## zirconium nitride (Fm-3m), [210] tensile deformation with full transverse and shear relaxation
r²SCAN results
length of the most stretched Zr–N bond at 12.5% tensile strain: 2.506 Å
length of the most stretched Zr–N bond at 15% tensile strain: 2.560 Å
length of the most stretched Zr–N bond at 17.5% tensile strain: 2.618 Å
length of the most stretched Zr–N bond at 20% tensile strain: 2.678 Å